crystal & symmetry & system & theory & formation energy per atom [eV atom⁻¹] \\
\hline
tetragonal Sc$_4$CoNi$_2$ & I4/mmm & spin-restricted & DFT-r2SCAN & -0.32 \\
orthorhombic LiTiVO$_4$ & Imma & - & r2SCAN+U & -2.84 \\
monoclinic HfSnO$_4$ & P2/c & - & HSE06+D3 & -2.71 \\
tetragonal CoPd$_2$ & I4$_1$/amd & - & DFT-r2SCAN & 0.02 \\